Computed values

MACE-MPA-0+D3(BJ) (machine-learned potential) run on ScGe₂NbO₈ in #82, neutral Nb antisite on the Ge site (site 2 of 2), 24-atom cell, μi = μi(pure element) finished: defect formation enthalpy ΔHf = -2.80 eV
MACE-MPA-0 (machine-learned potential) run on Sc2MgO4 in Fd-3m, neutral Sc vacancy, 28-atom cell, from the pure elements finished: defect formation enthalpy ΔHf = 12.69 eV
PBE+D3 run on BaCdSnH₂ in #156, neutral Sn-site vacancy, 40-atom cell, μi = μi(pure element) (remark: doubtful: it includes the strain energy of another functional's geometry) finished: defect formation enthalpy ΔHf = 2.13 eV
r²SCAN run on Pt₂Ni₂GeSi₃ in #6, neutral Pt-site vacancy (site 2 of 2), 32-atom cell, μi = μi(pure element) (remark: doubtful: it includes the strain energy of another functional's geometry) finished: defect formation enthalpy ΔHf = 1.97 eV
MACE-MPA-0 (machine-learned potential) run on HfTi3N4 in C2/m, neutral Hf-on-Ti antisite (site 1 of 2), 32-atom cell, from the pure elements finished: defect formation enthalpy ΔHf = -0.01 eV
PBE run on Y₂Ga₂AlInN₆ in #1, neutral N-site vacancy (site 6 of 6), 36-atom cell, μi = μi(pure element) finished: defect formation enthalpy ΔHf = 2.56 eV
r2SCAN+rVV10 run on MgCd₂Zn₃O₆ in #5, neutral Cd interstitial, 36-atom cell, μi = μi(pure element) (remark: doubtful: it includes the strain energy of another functional's geometry) finished: defect formation enthalpy ΔHf = 1.87 eV
PBE+D3(BJ) run on ordered Bi₂Se₀.₅S₀.₅ in #164, neutral Bi-site vacancy (next to 3 Bi and 3 S), 36-atom cell, μi = μi(pure element) finished: defect formation enthalpy ΔHf = 0.99 eV
PET-OMat-S (machine-learned potential) run on HfTiO4 in C2/m, neutral Hf-on-Ti antisite, 36-atom cell, from the pure elements finished: defect formation enthalpy ΔHf = -1.42 eV
PBE run on ordered Ga₀.₅Al₀.₅Sb in #160, neutral Al antisite on the Sb site (next to 3 Al and 1 Ga), 28-atom cell, μi = μi(pure element) finished: defect formation enthalpy ΔHf = 2.20 eV
MACE-MPA-0 (machine-learned potential) run on ordered Hf₀.₂Ti₀.₈N in #166, neutral Ti antisite on the Hf site, 40-atom cell, μi = μi(pure element) finished: defect formation enthalpy ΔHf = 0.06 eV
LDA run on alpha-lithium aluminate, neutral F interstitial defect, 28-atom cell, μi = μi(pure element) finished: defect formation enthalpy ΔHf = 2.23 eV
PBEsol run on B₄NP₃ in #25, neutral Li interstitial defect, 32-atom cell, μi = μi(pure element) (remark: doubtful: it includes the strain energy of another functional's geometry) finished: defect formation enthalpy ΔHf = 1.97 eV
MACE-MPA-0+D3(BJ) (machine-learned potential) run on ordered In₀.₇₅Ga₀.₂₅N in #156, neutral N-site vacancy (site 4 of 4), 32-atom cell, μi = μi(pure element) finished: defect formation enthalpy ΔHf = 1.20 eV
MS2 run on ordered GaSe₀.₈₇₅S₀.₁₂₅ in #1, neutral Ga-site vacancy (site 7 of 8), 32-atom cell, μi = μi(pure element) (remark: doubtful: it includes the strain energy of another functional's geometry) finished: defect formation enthalpy ΔHf = 2.31 eV
PBE run on TiRhCu2Al8 in P422, neutral Al vacancy, 24-atom cell, from the pure elements (remark: doubtful: it includes the strain energy of another functional's geometry) finished: defect formation enthalpy ΔHf = -0.30 eV
vdW-DF-C09 run on SnSi₅ in #164, neutral Si-site vacancy (site 1 of 5), supercell size: 36 atoms, chemical potential limit: Si-rich (remark: doubtful: it includes the strain energy of another functional's geometry) finished: defect formation enthalpy ΔHf = 2.64 eV
PBE run on Co₃Al₈ in #12, neutral Co-site vacancy (next to 11 Al and 1 Co), supercell size: 33 atoms, chemical potential limit: Co-rich (remark: doubtful: it includes the strain energy of another functional's geometry) finished: defect formation enthalpy ΔHf = 2.07 eV
PET-OMAD-S (machine-learned potential) run on Hf₃ZrTi₂N₆ in #2, neutral Ti antisite on the Hf site (site 1 of 2), 24-atom cell, μi = μi(pure element) finished: defect formation enthalpy ΔHf = 0.07 eV
PBEsol+D3(BJ) run on Zn₄SnSiO₈ in #82, neutral Zn-site vacancy, 28-atom cell, μi = μi(pure element) (remark: doubtful: it includes the strain energy of another functional's geometry) finished: defect formation enthalpy ΔHf = 6.46 eV
PBEsol run on TaW₃ in #225, neutral W-site vacancy (next to 4 Ta and 4 W), supercell size: 32 atoms, chemical potential limit: Ta-rich finished: defect formation enthalpy ΔHf = 3.79 eV
PET-OMAD-S+D3(BJ) (machine-learned potential) run on InGaAl2Se6 in R3, neutral Li interstitial, 30-atom cell, from the pure elements finished: defect formation enthalpy ΔHf = -1.67 eV
LDA run on LiIO₃ (lithium iodate) in #143, neutral I-site vacancy, 30-atom cell, μi = μi(pure element) (remark: doubtful: it includes the strain energy of another functional's geometry) finished: defect formation enthalpy ΔHf = 7.01 eV
optB88-vdW run on Si₃CGe₂ in #156, neutral C interstitial, 24-atom cell, μi = μi(pure element) (remark: doubtful: it includes the strain energy of another functional's geometry) finished: defect formation enthalpy ΔHf = 1.89 eV
LAK run on Sn₃STe₂ in #164, neutral Sn-site vacancy (next to 3 S and 3 Te), 24-atom cell, μi = μi(pure element) (remark: doubtful: it includes the strain energy of another functional's geometry) finished: defect formation enthalpy ΔHf = -0.70 eV
SevenNet-0 (machine-learned potential) run on HfZrGe₂O₈ in #82, neutral H interstitial defect, 24-atom cell, μi = μi(pure element) finished: defect formation enthalpy ΔHf = 0.95 eV
MACE-MPA-0 (machine-learned potential) run on Mg₂CdZnO₄ in #8, neutral Zn-site vacancy (site 1 of 2), 32-atom cell, μi = μi(pure element) finished: defect formation enthalpy ΔHf = 3.31 eV
PBEsol run on In4Sb3As in P-43m, neutral Sb-on-As antisite, 32-atom cell, from the pure elements finished: defect formation enthalpy ΔHf = 0.13 eV
SevenNet-l3i5 (machine-learned potential) run on HfPtSe₄ in #164, neutral Hf antisite on the Pt site, 24-atom cell, μi = μi(pure element) (remark: doubtful: it includes the strain energy of another functional's geometry) finished: defect formation enthalpy ΔHf = -2.02 eV
r²SCAN run on Pt₃PdSi₄ in #6, neutral Pt-site vacancy (site 1 of 3), 32-atom cell, μi = μi(pure element) finished: defect formation enthalpy ΔHf = 1.90 eV
PBEsol run on TiNiCd in #189, neutral Ti-site vacancy, 27-atom cell, μi = μi(pure element) finished: defect formation enthalpy ΔHf = 2.05 eV
r²SCAN run on AgTa₂Sb₃ in #115, neutral Sb-site vacancy (8-fold site), 24-atom cell, μi = μi(pure element) finished: defect formation enthalpy ΔHf = 2.78 eV